Computed values

## hexagonal Ta2FeAl3 [#194]
r2SCAN results
optical reflectivity R at 450 nm: 51 %
optical reflectivity R at 550 nm: 51 %
optical reflectivity R at 633 nm: 51 %
optical reflectivity R at 650 nm: 51 %

## tetragonal VCo8 [#139]
r2SCAN results
optical reflectivity R at 450 nm: 57 %
optical reflectivity R at 550 nm: 62 %
optical reflectivity R at 633 nm: 65 %
optical reflectivity R at 650 nm: 66 %

## NiAuIn2 [P-3m1]
r2SCAN results
optical reflectivity R at 450 nm: 61 %
optical reflectivity R at 550 nm: 59 %
optical reflectivity R at 633 nm: 61 %
optical reflectivity R at 650 nm: 62 %

## orthorhombic Ba3YTe4 [#65]
r2SCAN+rVV10 results
optical reflectivity R at 450 nm: 25 %
optical reflectivity R at 550 nm: 17 %
optical reflectivity R at 633 nm: 14 %
optical reflectivity R at 650 nm: 13 %

## hexagonal Ra5Al5Pb [#187]
r2SCAN results
optical reflectivity R at 450 nm: 53 %
optical reflectivity R at 550 nm: 55 %
optical reflectivity R at 633 nm: 55 %
optical reflectivity R at 650 nm: 55 %

## orthorhombic Ca6Pd5Au [#71]
r2SCAN results
optical reflectivity R at 450 nm: 52 %
optical reflectivity R at 550 nm: 67 %
optical reflectivity R at 633 nm: 75 %
optical reflectivity R at 650 nm: 76 %

## tetragonal Cu3Au12Al [#123]
r2SCAN results
optical reflectivity R at 450 nm: 46 %
optical reflectivity R at 550 nm: 58 %
optical reflectivity R at 633 nm: 80 %
optical reflectivity R at 650 nm: 83 %

## tetragonal Pd2CuZn3 [#123]
r2SCAN results
optical reflectivity R at 450 nm: 51 %
optical reflectivity R at 550 nm: 66 %
optical reflectivity R at 633 nm: 77 %
optical reflectivity R at 650 nm: 79 %

## Y3ZnGa12 [P4/mmm]
r2SCAN results
optical reflectivity R at 450 nm: 75 %
optical reflectivity R at 550 nm: 76 %
optical reflectivity R at 633 nm: 76 %
optical reflectivity R at 650 nm: 76 %

## rhombohedral La2IrZn16 [#160]
r2SCAN results
optical reflectivity R at 450 nm: 61 %
optical reflectivity R at 550 nm: 63 %
optical reflectivity R at 633 nm: 63 %
optical reflectivity R at 650 nm: 63 %

## orthorhombic Ta3RuRh2 [#74]
r2SCAN results
optical reflectivity R at 450 nm: 56 %
optical reflectivity R at 550 nm: 56 %
optical reflectivity R at 633 nm: 50 %
optical reflectivity R at 650 nm: 50 %

## monoclinic Zr3PdGa3 [#12]
r2SCAN results
optical reflectivity R at 450 nm: 42 %
optical reflectivity R at 550 nm: 46 %
optical reflectivity R at 633 nm: 50 %
optical reflectivity R at 650 nm: 51 %

## orthorhombic Ag5InGa2 [#71]
r2SCAN results
optical reflectivity R at 450 nm: 77 %
optical reflectivity R at 550 nm: 78 %
optical reflectivity R at 633 nm: 80 %
optical reflectivity R at 650 nm: 80 %

## tetragonal Ni8Zn [#139]
r2SCAN results
optical reflectivity R at 450 nm: 63 %
optical reflectivity R at 550 nm: 67 %
optical reflectivity R at 633 nm: 67 %
optical reflectivity R at 650 nm: 67 %

## tetragonal Y2CuZn [#123]
r2SCAN results
optical reflectivity R at 450 nm: 38 %
optical reflectivity R at 550 nm: 43 %
optical reflectivity R at 633 nm: 47 %
optical reflectivity R at 650 nm: 48 %

## tetragonal ordered MgGa4.5Al0.5 [#123]
r2SCAN results
optical reflectivity R at 450 nm: 91 %
optical reflectivity R at 550 nm: 90 %
optical reflectivity R at 633 nm: 91 %
optical reflectivity R at 650 nm: 91 %

## Ga2GeTe4 [I-42m]
r2SCAN+rVV10 results
optical reflectivity R at 450 nm: 39 %
optical reflectivity R at 550 nm: 35 %
optical reflectivity R at 633 nm: 36 %
optical reflectivity R at 650 nm: 36 %

## tetragonal Ca2NiPt4Ge3 [#115]
r2SCAN results
optical reflectivity R at 450 nm: 47 %
optical reflectivity R at 550 nm: 53 %
optical reflectivity R at 633 nm: 61 %
optical reflectivity R at 650 nm: 62 %

## orthorhombic Sr3Pd3Cu2 [#63]
r2SCAN results
optical reflectivity R at 450 nm: 42 %
optical reflectivity R at 550 nm: 46 %
optical reflectivity R at 633 nm: 48 %
optical reflectivity R at 650 nm: 49 %

## tetragonal indium monofluoride [#129]
r2SCAN+rVV10 results
optical reflectivity R at 450 nm: 45 %
optical reflectivity R at 550 nm: 46 %
optical reflectivity R at 633 nm: 36 %
optical reflectivity R at 650 nm: 35 %

## monoclinic Mg3PtGa3 [#12]
r2SCAN results
optical reflectivity R at 450 nm: 66 %
optical reflectivity R at 550 nm: 63 %
optical reflectivity R at 633 nm: 69 %
optical reflectivity R at 650 nm: 69 %

## monoclinic ordered W0.5Mo0.5Ni [#6]
r2SCAN results
optical reflectivity R at 450 nm: 58 %
optical reflectivity R at 550 nm: 59 %
optical reflectivity R at 633 nm: 58 %
optical reflectivity R at 650 nm: 58 %

## Sr2Pt3Al4Ge [P-4m2]
r2SCAN results
optical reflectivity R at 450 nm: 58 %
optical reflectivity R at 550 nm: 69 %
optical reflectivity R at 633 nm: 67 %
optical reflectivity R at 650 nm: 67 %

## orthorhombic Sc4PtGa3 [#25]
r2SCAN results
optical reflectivity R at 450 nm: 42 %
optical reflectivity R at 550 nm: 49 %
optical reflectivity R at 633 nm: 57 %
optical reflectivity R at 650 nm: 58 %